First-principles data

bare TiN(100), surface Ti atom (bonded to 5 N and H; 0.1 Å below the adsorbate-free surface's top heavy atom) beside intact adsorbed SiHMe3, coverage 0.86 per nm² by r²SCAN ΔSCF on r²SCAN+rVV10 geometries (remark: its lab check passed, but had no case like this) => core-level Ti 2p3/2 binding-energy shift (relative to the substrate's own line) 0.05 eV, initial-state part of the Ti 2p3/2 shift (relative to the substrate's own line) 0.11 eV, final-state (screening) part of the Ti 2p3/2 shift (relative to the substrate's own line) -0.06 eV